DFT results

Crystal	Symmetry	Case	Method	Remark	Result
cubic scandium oxide	-	point defect Al_i	r2SCAN	the spin is unsure; a lower state may be missing	unpaired-electron count n_unp at a net charge of +3 0.0; unpaired-electron count n_unp at a net charge of +1 0.0; unpaired-electron count n_unp at a net charge of 0 1; μ_Al in the PAW sphere at defect charge state q = 0 0.00 Bohr magnetons
single molybdenum atom substituted into the tungsten lattice 1.5 Å beneath the (100) face	-	-	r2SCAN+rVV10 on rescaled rev-vdW-DF2 geometries	the same calculation in rev-vdW-DF2 missed its lab check on pure metals	formation energy of substitutional Mo on the W site (referenced to the elemental solids) -0.04 eV; segregation energy relative to the equivalent site 4.6 Å below the surface (negative if this site is favored) 0.00 eV
amorphous In-Ga-Zn oxide (In:Ga:Zn = 1:4:1)	-	O atom (bonded to 2 Ga and 1 Zn; 2.69 Å from the defect) at an O vacancy (charge +2; the missing O was bonded to 1 In and 2 Ga; nearest metals Ga at 1.7 Å, Ga at 2.1 Å, In at 2.8 Å, Zn at 3.0 Å and Ga at 3.4 Å)	r2SCAN	not checked against measurements; a learned potential made the glass; without the cell's charged background, about 0.2 eV higher per unit of positive charge; with the core hole its sign may differ	initial-state contribution to the O 1s binding energy shift from the average over O atoms in the defect-free film 0.71 eV; initial-state contribution to the O 1s binding energy shift, referenced to the same atom with no defect present -0.03 eV
gas-phase reaction ZnMeF → ZnF + Me	-	-	a collision-limit estimate on r2SCAN-D4//PBE0-D3(BJ)	not checked against measurements	log10 of the upper-bound first-order rate constant (s⁻¹) in the high-pressure limit at 200 °C -15.4; log10 of the upper-bound first-order rate constant (s⁻¹) in the high-pressure limit at 300 °C -9.6; log10 of the upper-bound first-order rate constant (s⁻¹) in the high-pressure limit at 400 °C -5.5
gaseous ICl	-	name: iodine monochloride	ωB97M-V//ωB97X-D3(BJ)	-	proportion of I 5p character in the vertically ionised molecular orbital 78 %; proportion of Cl 3p character in the vertically ionised molecular orbital 21 %; rms radius of the hole orbital for vertical ionization 1.7 Å
zinc-blende BP	F-43m	Mo on B's site, charge +1, 2 unpaired electrons, no free-carrier scattering, 1e20 defects/cm³	r2SCAN + T-matrix and Boltzmann transport	this method missed its lab check on dopants that give free carriers; leaves out scattering by the defect's spin or reorientation	mean phonon-defect scattering rate τ⁻¹ at 1.5 THz from the force-constant perturbation VK alone 0.16 ns⁻¹; mean phonon-defect scattering rate τ⁻¹ at 2 THz from the force-constant perturbation VK alone 0.53 ns⁻¹; mean phonon-defect scattering rate τ⁻¹ at 3 THz from the force-constant perturbation VK alone 3.2 ns⁻¹; mean phonon-defect scattering rate τ⁻¹ at 4 THz from the force-constant perturbation VK alone 14 ns⁻¹; mean phonon-defect scattering rate τ⁻¹ at 6 THz from the force-constant perturbation VK alone 230 ns⁻¹; mean phonon-defect scattering rate τ⁻¹ at 8 THz from the force-constant perturbation VK alone 170 ns⁻¹
dissociation of InF(NH2)2 into In(NH2)2 and F in the gas phase	-	-	r2SCAN-D4//ωB97X-D3(BJ)	not checked against measurements	bond dissociation energy D_0 4.78 eV
H interstitial near the interface between HfO2/SiO2 and Si0.75Ge0.25(001) strained to Si	-	in Si0.75Ge0.25, 0.4 Å from the lower Si0.75Ge0.25(001)/SiO2 interface (no. 4), bonded to 2 Si for q = +1 and 1 Si for q = -1	TASK	one site in one model; a metastable level in HSE06; the same calculation in HSE06 missed its lab check	(+1/0) charge transition level above the VBM of Si0.75Ge0.25 0.52 eV
InGaZnO4 in a low-density amorphous state at 5.24 g/cm³	-	O atom (neighbours Ga at 1.83 Å (which has 4 O), Zn at 1.88 Å (3 O), Zn at 1.90 Å (3 O); 3.28 Å from the defect) at an O vacancy (charge 0; the missing O was bonded to 1 In and 2 Zn; nearest metals In at 1.7 Å, Zn at 1.7 Å, Zn at 2.9 Å, Ga at 3.1 Å and Ga at 3.3 Å)	r2SCAN	not checked against measurements; a learned potential made the glass; with the core hole its sign may differ	initial-state contribution to the O 1s binding energy shift from the average over O atoms in the defect-free film 0.67 eV; initial-state contribution to the O 1s binding energy shift, referenced to the same atom with no defect present 0.61 eV
AlN(10-10), with one NH2 on each top Al and one H on each top N	-	reaction N-H* + Sn(NMe2)4 → N-Sn(NMe2)3* + HNMe2 (first ligand exchange), 0.93 nm² cell	ωB97M-V//r2SCAN+rVV10	r2SCAN+rVV10 missed its lab check on barriers; a higher saddle may lie on the way; a lower path may exist; crowded by its periodic images	Ea from the adsorbed state 1.01 eV; saddle-point energy relative to the separated reactants 0.07 eV; reverse reaction barrier relative to the adsorbed product state 0.73 eV; overall kinetic barrier for reaction and desorption (largest cumulative climb between any state and a later one) 1.01 eV
gas-phase dissociative ionization e⁻ + SnMe2Et → SnMeEt + CH3⁺ + 2 e⁻	-	-	CCSD(T)//ωB97X-D3(BJ)	not checked against measurements	thermodynamic threshold energy at 0 K 11.46 eV
hydrogenated amorphous carbon (a-C:H) with 36% H (modelled as C96H54)	-	reaction C=C + HF → C(F)-CH of one molecule with one C=C bond, at one 1.35 Å bond picked as typical, with the attacked C bonded to 3 C, and the double bond's other C to 1 H and 2 C at angles of 120° and 124° to the bond, at the transition state	r2SCAN+rVV10	the glass is a bond-switching model	magnitude of the imaginary frequency with all other glass atoms fixed 695 cm⁻¹; distance from the attacked C to the double bond's other C 1.44 Å; C(attacked)–F(molecule) distance 2.33 Å; distance between the attacking molecule's fluorine and the transferring hydrogen 1.54 Å; distance from the double bond's other C to the transferred H 1.17 Å
F_i in a-In-Ga-Zn-O (In:Ga:Zn = 4:1:1)	-	site occupied as fluoride at defect charge -1, F bound 2.05 Å from Zn and 2.19 Å from In, electron chemical potential at the CBM, ½F2 reference state	HISS	a learned potential made the glass; not checked against measurements; one site in one model	energy required to form the defect in charge state -1 -3.47 eV
Si0.5Ge0.5(100)-(2×1), with one Cl on each dimer atom	-	etch step (*Ge)(*Si)SiCl2 + Cl(g) → (*Si)SiCl3 + *Ge• (Cl• breaking the Si-Ge back bond, from the Si side; once the site has reacted with 1 Cl2), 1.22 nm² slab cell	rev-vdW-DF2//r2SCAN+rVV10	not checked against measurements; includes the strain of a crowded layer; one random arrangement of the alloy; without the halogen atom's spin-orbit coupling	E_ads before reaction (negative = bound) -0.49 eV
the gas-phase reaction Hf(NMe2)3(OtBu) → Hf(NMe2)3 + OtBu	-	-	r2SCAN-D4//PBE0-D3(BJ)	not checked against measurements	bond dissociation enthalpy (BDE) at 298 K 490.4 kJ/mol
Nb5Ge3	No. 193	structure optimized with r2SCAN	HSE06	-	vF (Fermi-surface average) 3.38 ×10⁵ m/s
the gas-phase dissociation W(NtBu)(NMe2)⁺ → W(NMe2)⁺ + NtBu	-	-	ωB97M-V//ωB97X-D3(BJ)	not checked against measurements; a ground state's spin is unsure; spin-contaminated	D(0 K) 5.53 eV
the gas-phase dissociative ionization e⁻ + MgH(tBu) → Mg(tBu) + H⁺ + 2 e⁻	-	-	B2GP-PLYP-D3(BJ)//ωB97X-D3(BJ)	not checked against measurements	thermodynamic threshold energy at 0 K 16.32 eV
dried amorphous SiO2, with strained, exposed Si and 1.4 free OH per nm²	-	C atom (in C5H13AlO; bonded to 3 H and C; one of 2 alike) of reacted AlMe2(OiPr) (inserted into a surface Si-O bond), coverage 0.69 per nm²	r2SCAN on r2SCAN+rVV10 geometries	one small patch, and a learned potential made the glass; the surface is metastable, as it has a lower form; other products may be lower	ground-state Bader charge of C 0.00 e; C Bader charge (core-hole state, incl. hole charge) -1.13 e; increase in the adsorbate's Bader electron population with the core hole (an overestimate of the charge transfer) 0.08
gaseous TiCp(NMe2)	-	name: (cyclopentadienyl)(dimethylamido)titanium	r2SCAN-D4//ωB97X-D3(BJ)	not checked against measurements	VIE 5.84 eV; first adiabatic ionization energy (cation relaxes to a rearranged structure) 5.57 eV
dissociative (e,2e) reaction of gas-phase GeHCl2 leading to neutral GeCl2 and the H⁺ ion	-	-	r2SCAN-D4//ωB97X-D3(BJ)	not checked against measurements	thermodynamic threshold energy at 0 K 15.01 eV
rutile GeO2	P42/mnm	Cl on O's site	DD-RSH-CAM + a hydrogenic model with r2SCAN's band mass	the host's gap may be too wide; this method missed its lab check	charge-state transition level (+/0) referenced to the VBM 5.21 eV; charge-state transition level (+/0) under the CBM 0.02 eV
amorphous In-Ga-O with In:Ga = 1:5	-	O atom (bonded to 1 In and 2 Ga; 3.51 Å from the defect) at an O vacancy (charge +2; the missing O was bonded to 3 Ga; nearest metals Ga at 1.7 Å, Ga at 2.1 Å, Ga at 2.2 Å, Ga at 2.4 Å and Ga at 3.2 Å)	r2SCAN	such values missed their lab check; a learned potential made the glass	C_Q(¹⁷O) 5.50 MHz; electric field gradient asymmetry parameter 0.15
amorphous In-Ga-Zn oxide (In:Ga:Zn = 5:1:3)	-	O atom (bonded to 2 In and 2 Zn; 2.77 Å from the defect) at interstitial H (charge -1; as H on metal; nearest metals In at 1.8 Å, In at 2.3 Å, In at 2.4 Å, Zn at 2.7 Å and In at 3.4 Å)	LAK on r2SCAN geometries	such values missed their lab check; a learned potential made the glass; usually not the lowest form at this charge; includes a lasting rearrangement of the glass	C_Q(¹⁷O) 3.35 MHz
gaseous AsBr2	-	name: arsenic dibromide	binary-encounter-Bethe (BEB) theory on Hartree-Fock orbitals with an ωB97M-V threshold	not checked against measurements	total electron-impact ionization cross section at 70 eV 11.6 Å²; total electron-impact ionization cross section at 100 eV 10.7 Å²; total electron-impact ionization cross section at 200 eV 7.93 Å²; total electron-impact ionization cross section at 500 eV 4.39 Å²; total electron-impact ionization cross section at 1000 eV 2.60 Å²
AbA-BcB-CaC-BcB stacked 4L WS2	-	registry given bottom first, anions in caps	rev-vdW-DF2	not checked against measurements	vertical distance between the adjacent surface atomic planes of layers 1 and 2, counted from the bottom 3.051 Å; vertical distance between the adjacent surface atomic planes of layers 2 and 3, counted from the bottom 3.050 Å; vertical distance between the adjacent surface atomic planes of layers 3 and 4, counted from the bottom 3.051 Å
porous organosilicate glass (SiCOH) with a CH3:Si ratio of 2:3 (Si27C18O45H54 model)	-	one H2 molecule, single-cell bottleneck, center-to-nearest-atom distance 2.85 Å in the pristine glass, closest gas–glass approach 2.73 Å between H and H	rev-vdW-DF2 on r2SCAN+rVV10 geometries	not checked against measurements; the glass is a bond-switching model; the gas only turns or shifts at the saddle; a lower path may be missing; the top is approximate, as no saddle converged	activation energy for permeation, from the gas phase to the top of the easiest path through the glass -0.06 eV; migration energy Em (deepest site to the peak of the lowest-barrier path across the glass) 0.05 eV
Y-doped tetragonal (P42/nmc) HfO2 with Y on 6.25% of cation sites and compensating vacancies on 1.56% of O sites	-	in-plane lattice fixed to the polar phase's (001) plane at +2% biaxial strain, most stable orientation of this phase, one Hf30Y2O63 special quasirandom structure	r2SCAN+rVV10	the tetragonal cell is distorted, and is tetragonal only on average	mean Z* of Y 3.94 e; mean Z* of Hf 5.13 e; mean Z* of O -2.57 e
lone Cu adatom on the Mg-alloyed Ta(110) surface, with Mg in 25% of top-layer sites	-	-	RPBE	the same calculation in r2SCAN+rVV10 missed its lab check on metal adatoms; the added element's arrangement is assumed	adatom adsorption energy, E_ads = E(slab+atom) − E(slab) − E(atom) -3.259 eV
EtSH adsorbed on fluorinated bixbyite Y2O3(111), with 3.1 bridging F per nm²	-	adsorbed without dissociation, 0.52/nm²	r2SCAN+rVV10	at best metastable, as a reacted form is lower in r2SCAN+rVV10	E_def,surf 0.08 eV; adsorbate deformation energy 0.05 eV; interaction energy of adsorbate and substrate frozen in their adsorbed geometries -1.14 eV; nonlocal vdW term of the adsorption energy -0.29 eV
C2H2 on unpassivated, bare Ru(0001)	-	adsorbed without dissociation, 0.99/nm²	r2SCAN+rVV10	some Bader basins are ill defined	adsorbate charge state from Bader charge analysis (net charge, electron gain negative) -0.71 e
gaseous MoCp(CO)	-	name: carbonyl(cyclopentadienyl)molybdenum	PBE0-D3(BJ)//ωB97X-D3(BJ)	a ground state's spin is unsure	electronic energy of the sextet relative to the doublet 0.05 eV; quartet-state electronic energy with respect to the doublet state 0.28 eV